{"compound": "amorphous Ga-Zn oxide (Ga:Zn = 1:5)", "system": "O atom (bonded to 1 Ga and 3 Zn; 3.10 Å from the defect) at interstitial H (charge -1; as H on metal; nearest metals Zn at 1.7 Å, Zn at 1.7 Å, Ga at 2.9 Å, Zn at 3.2 Å and Zn at 3.2 Å)", "method": "r²SCAN", "remark": "not checked against measurements; a learned potential made the glass; usually not the lowest form at this charge; without the cell's charged background, about 0.2 eV higher per unit of positive charge; with the core hole its sign may differ", "initial-state O 1s binding-energy shift (relative to its element's mean in the defect-free film) [eV]": 0.68, "initial-state O 1s binding-energy shift (relative to the same atom without the defect) [eV]": -0.04}
{"compound": "amorphous In-Ga-O with In:Ga = 2:1", "system": "O atom (bonded to 2 In and 2 Ga; 3.82 Å from the defect) at interstitial H (charge +1; as a hydroxyl; nearest metals In at 2.5 Å, In at 2.7 Å, Ga at 2.7 Å, In at 2.7 Å and In at 2.9 Å)", "method": "r²SCAN", "remark": "not checked against measurements; a learned potential made the glass; without the cell's charged background, about 0.2 eV higher per unit of positive charge; with the core hole its sign may differ", "initial-state O 1s binding-energy shift (relative to its element's mean in the defect-free film) [eV]": 0.42, "initial-state O 1s binding-energy shift (relative to the same atom without the defect) [eV]": 0.20}
{"compound": "amorphous Ga-Zn-O with Ga:Zn = 2:1", "system": "O atom (bonded to 2 Ga and 2 Zn; to 2 Ga and 1 Zn without the defect; 3.61 Å from the defect) at interstitial H (charge -1; as H on metal; nearest metals Zn at 1.7 Å, Ga at 1.7 Å, Ga at 3.2 Å, Ga at 3.3 Å and Ga at 3.4 Å)", "method": "r²SCAN", "remark": "not checked against measurements; a learned potential made the glass; usually not the lowest form at this charge; includes a lasting rearrangement of the glass; without the cell's charged background, about 0.2 eV higher per unit of positive charge; with the core hole its sign may differ", "initial-state O 1s binding-energy shift (relative to its element's mean in the defect-free film) [eV]": 0.66, "initial-state O 1s binding-energy shift (relative to the same atom without the defect) [eV]": 0.53}
{"compound": "amorphous In-Ga oxide (In:Ga = 3:1)", "system": "O atom (bonded to 1 In and 2 Ga; to 3 In and 1 Ga without the defect; 1.88 Å from the defect) at an O vacancy (charge +2; the missing O was bonded to 2 In and 2 Ga; nearest metals Ga at 2.0 Å, Ga at 2.1 Å, In at 2.6 Å, In at 2.7 Å and In at 3.6 Å)", "method": "r²SCAN", "remark": "not checked against measurements; a learned potential made the glass; without the cell's charged background, about 0.2 eV higher per unit of positive charge; with the core hole its sign may differ", "initial-state O 1s binding-energy shift (relative to its element's mean in the defect-free film) [eV]": 0.48, "initial-state O 1s binding-energy shift (relative to the same atom without the defect) [eV]": 0.45}
{"compound": "amorphous In-Zn-O with In:Zn = 1:2", "system": "O atom (bonded to 2 In and 2 Zn; to 2 In and 1 Zn without the defect; 3.03 Å from the defect) at an O vacancy (charge +2; the missing O was bonded to 2 In and 2 Zn; nearest metals Zn at 1.9 Å, In at 1.9 Å, Zn at 2.0 Å, In at 2.5 Å and Zn at 3.0 Å)", "method": "r²SCAN", "remark": "not checked against measurements; a learned potential made the glass; without the cell's charged background, about 0.2 eV higher per unit of positive charge; with the core hole its sign may differ", "initial-state O 1s binding-energy shift (relative to its element's mean in the defect-free film) [eV]": -0.04, "initial-state O 1s binding-energy shift (relative to the same atom without the defect) [eV]": 0.29}
{"compound": "amorphous InGaZnO_x (In/Ga/Zn molar ratio 5/1/6)", "system": "O atom (bonded to 1 In and 3 Zn; 3.18 Å from the defect) at an O vacancy holding one H (charge +1; as H on metal; the missing O was bonded to 3 In and 1 Zn; nearest metals Zn at 2.0 Å, In at 2.3 Å, In at 2.4 Å, In at 2.8 Å and In at 2.8 Å)", "method": "r²SCAN", "remark": "not checked against measurements; a learned potential made the glass; without the cell's charged background, about 0.2 eV higher per unit of positive charge; with the core hole its sign may differ", "initial-state O 1s binding-energy shift (relative to its element's mean in the defect-free film) [eV]": 0.22, "initial-state O 1s binding-energy shift (relative to the same atom without the defect) [eV]": 0.00}
{"compound": "amorphous InGaZnO_x (In/Ga/Zn molar ratio 3/1/1)", "system": "O atom (bonded to 1 Ga and 2 Zn; 3.12 Å from the defect) at an O vacancy (charge 0; the missing O was bonded to 2 In and 2 Zn; nearest metals Zn at 1.6 Å, Zn at 1.8 Å, In at 1.8 Å, In at 2.5 Å and Zn at 3.7 Å)", "method": "r²SCAN", "remark": "not checked against measurements; a learned potential made the glass; with the core hole its sign may differ", "initial-state O 1s binding-energy shift (relative to its element's mean in the defect-free film) [eV]": -0.28, "initial-state O 1s binding-energy shift (relative to the same atom without the defect) [eV]": 0.08}
{"compound": "am-Ga2O3", "system": "O atom (bonded to 3 Ga; 3.85 Å from the defect) (the higher in shift of 2 such) at an O vacancy (charge +2; the missing O was bonded to 3 Ga; nearest metals Ga at 1.7 Å, Ga at 2.1 Å, Ga at 2.8 Å, Ga at 3.1 Å and Ga at 3.6 Å)", "method": "r²SCAN", "remark": "not checked against measurements; a learned potential made the glass; includes a lasting rearrangement of the glass; without the cell's charged background, about 0.2 eV higher per unit of positive charge; with the core hole its sign may differ", "initial-state O 1s binding-energy shift (relative to its element's mean in the defect-free film) [eV]": 0.09, "initial-state O 1s binding-energy shift (relative to the same atom without the defect) [eV]": 0.57}